Computed values

- regular Si atom (as a self-trapping site) near the interface of SiO2 on the polar faces of 4H-SiC (model 3), 4H-SiC(000-1)/a-SiO2, C face, interface 2, 1.9 Å into a-SiO2, site coordinated by 4 O: HSE (remark: one site in one model; shallow levels aren't counted) stable charge across the gap of 4H-SiC 0.00 e